Computed values

wurtzite AlN alloyed with Li and Ta at 4.17% and 4.17% of the cation sites, respectively, stress-free, one quasi-random Al44Li2Ta2N48 cell, single domain; DFT-LDA (remark: not checked against measurements); 33 component of the piezoelectric stress tensor e 1.94 C/m²; 31 component of the piezoelectric stress tensor e -0.69 C/m²; 15 component of the piezoelectric stress tensor e -0.34 C/m²; e31,f -1.40 C/m²
bare (0001) face of ruthenium, reaction [C2H3O2]* + Ru(tmm)(CO)3 → [C2H3O2]Ru(tmm)(CO)2* + CO (Ru(tmm)(CO)3 = tricarbonyl(trimethylenemethane)ruthenium) at a full inhibitor layer of acetic acid (bound by AcOH → C2H3O2* + ½ H2; 7.6 per nm²), 1.57 nm² cell; r2SCAN+rVV10 (remark: not checked against measurements; an unconfirmed saddle); transition-state energy relative to the separated reactants 1.99 eV; activation barrier from the adsorbed state 2.38 eV
Ne + Br system (two neutral atoms in free space), lowest electronic state found, relative to the separate atoms; scalar-relativistic ωB97M-V (remark: not checked against measurements); two-body interaction energy at 1.6 Å separation 5.913 eV; two-body interaction energy at 1.8 Å separation 2.840 eV; two-body interaction energy at 2 Å separation 1.324 eV; two-body interaction energy at 2.2 Å separation 0.596 eV; two-body interaction energy at 2.4 Å separation 0.253 eV; two-body interaction energy at 2.6 Å separation 0.097 eV
wurtzite GaN (P63mc), B on Ga's site next to O on N's site, in its lowest form at each charge; HSE06 hybrid DFT (remark: not checked against measurements); E_f(strained) − E_f(unstrained) for q = +1 at EF = E_VBM, hydrostatic ΔV/V0 = -1.5% -163 meV; E_f(strained) − E_f(unstrained) for q = +1 at EF = E_VBM, hydrostatic ΔV/V0 = +1.5% 152 meV; strain-induced shift in formation energy under -2% in-plane biaxial strain on (001), q = +1, EF = E_VBM -187 meV; strain-induced shift in formation energy under +2% in-plane biaxial strain on (001), q = +1, EF = E_VBM 244 meV; formation enthalpy change of the defect in charge state +1 with uniaxial loading along [100] to -1% strain, preferred orientation, Fermi energy at the valence-band edge -66 meV; formation enthalpy change of the defect in charge state +1 with uniaxial loading along [100] to +1% strain, preferred orientation, Fermi energy at the valence-band edge 19 meV
BaIr2In9 (P6/mmm), r2SCAN structure; r2SCAN + spin-orbit coupling + Boltzmann transport with a constant mean free path (remark: not checked against measurements); Δρ⊥/ρ0 (orbital, averaged over three axes, Bλ = 100 T·nm) 1.2 %; Δρ⊥/ρ0 (orbital, averaged over three axes, Bλ = 1000 T·nm) 37 %; longitudinal orbital MR (three-axis average, field × mean free path = 100 T nm) 0.46 %; longitudinal orbital MR (three-axis average, field × mean free path = 1000 T nm) 15 %
β-Ga2O3 (C2/m), Mg substitutional on Ga, charge +1, spin 1, on the Ga site with 6 O at a mean 2.00 Å, about C1 symmetry, nucleus: Ga with 4 O at 1.81 to 1.90 Å, 3.34 Å from the atom with the most spin; HSE06 hybrid DFT (remark: the isotropic part lacks core polarization); isotropic hyperfine parameter a(⁶⁹Ga) -29.4 MHz; dipolar hyperfine coupling T(⁶⁹Ga) (A∥ = A_iso + 2T) -0.51 MHz
RhH(CO)2(a) → Rh(CO)2(a) + H(a) on RhAl(110)-Al/Rh; r2SCAN+rVV10//rev-vdW-DF2 (remark: this method puts whole depositions too far uphill); ΔE of reaction with adsorbates at infinite separation -0.51 eV
bare (111) face of copper, RuO4 adsorbed on a full inhibitor layer of butanoic acid (bound by nPrCOOH → C4H7O2* + ½ H2; 6.1 per nm²), less one molecule per cell,, 1.48 nm² cell, gas at 10 Pa; transition-state theory on rev-vdW-DF2//r2SCAN+rVV10 (remark: not checked against measurements; it binds more strongly between the inhibitors; the adsorbed precursor is ionized, so this holds only at about one per cell; with estimated vibrations); base-10 logarithm of the equilibrium fractional coverage of the intact adsorbate at 250 °C, without reactions -6.1
adsorbed Cr(CO)6 on the hydroxylated (-111) surface of monoclinic HfO2, with 2.3 terminal and 2.3 bridging OH groups per nm², coverage 0.76 per nm², intact; ωB97M-V//r2SCAN+rVV10 (remark: not checked against measurements; a bond of the surface opens); ΔE_ads (negative means binding) -0.94 eV
α-Al2O3 (R-3c), Si interstitial defect, charge +4, no free-carrier scattering, 1e20 defects/cm³, averaged over directions; PBEsol (partly with r2SCAN force constants) + T-matrix and Boltzmann transport (remark: the same calculation in r2SCAN missed its lab check on dopants that give free carriers; the defect's scattering is probably a little low); lattice thermal conductivity κL at 300 K for a boundary mean free path of 20 nm 9.36 W m⁻¹ K⁻¹; lattice thermal conductivity κL at 300 K for a boundary mean free path of 100 nm 14.5 W m⁻¹ K⁻¹; lattice thermal conductivity κL at 300 K for a boundary mean free path of 1000 nm 21.6 W m⁻¹ K⁻¹
Sb-doped SiGe (F-43m, 3.7×10²⁰ cm⁻³, 1.56% of Ge sites substituted), ordered alloy, periodic array of neutral dopants, at the undoped r2SCAN lattice, no spin-orbit coupling; LAK on r2SCAN geometries (remark: the same calculation in HSE06 missed its lab check); calculated doping-induced change in the separation of the host-like conduction and valence band edges -0.012 eV
ZrF4(s) (C2/c), etch reaction ZrF4(s) + 2 PMe3(g) → ZrF4(PMe3)2(g); rev-vdW-DF2//r2SCAN+rVV10 (remark: only r2SCAN+rVV10 has a lab check's verdict); net reaction energy per atom removed 0.48 eV
hexagonal La2O3 (P-3m1), Y on La's site, net spin 1 μB at charge +1 and 0 μB at charge 0; DD-r2SCAN (remark: the host also self-traps holes; from an extrapolated curve; such barriers missed their lab check, and real ones can be far lower); height of the crossing point above the initial-state minimum in the configuration coordinate diagram, hole capture at q = 0 0.00 eV; Eb (Marcus), hole capture, q = 0 0.01 eV
Rh_W in a-W64B20N16, mean over sites; r2SCAN meta-GGA (remark: a learned potential made the glass); net Bader charge of Rh -0.43 e; volume enclosed by the zero-flux surfaces around Rh 15.1 Å^3; Rh magmom 0.0 μB; dNN of Rh 2.15 Å
the gas-phase dissociative electron attachment e⁻ + EtSH → C2H5⁻ + SH, parent molecule: ethanethiol; r2SCAN-D4//ωB97X-D3(BJ) (remark: not checked against measurements); reaction threshold energy from thermochemistry at 0 K 3.32 eV
adsorbate-free Mo (110) facet, N atom (bonded to 2 C and Si, and to Mo of the surface) of intact adsorbed SiMe3(NMe2), coverage 0.89 per nm²; r2SCAN ΔSCF on r2SCAN+rVV10 geometries (remark: not checked against measurements; at best metastable, as a reacted form is lower); N 1s core-level shift vs. N bound to 2 C and Si in gas-phase DMATMS after adding the work function of the adsorbate-free surface 0.59 eV; N 1s core-electron binding-energy shift excluding final-state screening, relative to N coordinated by 2 C and Si in gas-phase SiMe₃(NMe₂), once the work function of the surface without adsorbates is added 3.05 eV; N 1s final-state shift relative to N bonded to 2 C and Si in gas-phase DMATMS (vacuum-referenced by adding the adsorbate-free surface's work function) -2.46 eV
tetragonal P42/nmc ZrO2 with In and Ta substituting 3.12% and 3.12% of the cations, respectively, stress-free, one quasi-random Zr30InTaO64 cell; r2SCAN+rVV10 (remark: this method missed its lab check; functionals disagree widely); mean strain-clamped static permittivity, electronic plus ionic 67.5; lowest principal clamped static permittivity ε^S 18.7; second-largest principal static permittivity at constant strain 81.5; largest principal static dielectric constant at fixed strain 102.3
GaN constrained to the flat-layered hexagonal structure and containing 6.25% Ca on a cation basis plus compensating V_N on 2.08% of the N sublattice, stress-free, one quasi-random Ga45Ca3N47 cell; DFT-LDA (remark: not checked against measurements); energy difference from the wurtzite phase, E − E_wurtzite 395.1 meV per formula unit
reaction N2* → 2 N* on Mo/N-terminated β-Mo2N(001); RPBE//rev-vdW-DF2 (remark: not checked against measurements); ΔE of reaction with adsorbates at infinite separation -1.05 eV
w-AlN, N self-interstitial, charge +1, spin 1, about Cs symmetry, nucleus: Al with 4 N at 1.84 to 1.89 Å, 1.89 Å from the atom with the most spin, mean of 2 alike; HSE06 hybrid DFT (remark: the isotropic part lacks core polarization); ²⁷Al principal hyperfine constant Aii (smallest in magnitude) 16.7 MHz; ²⁷Al principal hyperfine constant Aii (middle in magnitude) 17.2 MHz; largest-magnitude principal value of the ²⁷Al hyperfine tensor 30.2 MHz
bare wurtzite ZnO(10-10), ordered monolayer of the phosphonic acid C7H9O3P (R-PO(OH)2 → RPO3H* + H*, R = benzyl, H* on a surface anion), 2.39 molecules per nm², 2 per cell; rev-vdW-DF2 (remark: this kind of calculation missed its lab check; protons moved, so the layer isn't quite the equation's product); z_max(molecules) − z_max(uncoated surface), excluding H atoms 5.2 Å
polar orthorhombic ZrO2 with Ti substituting for 6.25% of the cations, (001) film at +3% biaxial strain, one quasi-random Zr30Ti2O64 cell, uniform polarization reversal with oxygen crossing the cation planes, through Pbcm; r2SCAN+rVV10 (remark: not checked against measurements); polarization reversal barrier 155.8 meV per formula unit; total energy change on polarization reversal with the dopant configuration frozen 0.2 meV per formula unit; switched charge density along c divided by two (Ps) 78.9 μC/cm²
rutile TiO2, Cr interstitial defect, with the pure elements as reservoirs; r2SCAN with HSE06 band edges (remark: a lower state may be missing; not checked against measurements); defect formation energy E^f for a mid-gap Fermi level -3.56 eV; most stable charge state with the Fermi level at midgap 3 e
MeSO3H adsorbed on amorphous Si2N2O with 1.7 NH2, 3.4 OH and 3.4 NH per nm², coverage 0.85 per nm², intact; r2SCAN+rVV10 (remark: not checked against measurements; one small patch, and a learned potential made the glass; the surface is metastable, as it has a lower form; at best metastable, as a reacted form is lower in r2SCAN+rVV10); ΔE_ads (negative means binding) -1.15 eV